Calculations on the ligand transfer F* + Si(CH3)3(NMe2) → NMe2* + SiF(CH3)3, which hands NMe2 to the added Al atom (originally bonded to 5 F) on α-AlF3(01-12) with one extra AlF3 formula unit (1.92 nm² slab cell) with r2SCAN+rVV10 (remark: the product has a lower form) yield a length of the newly formed N-Al bond in the product of 1.75 Å.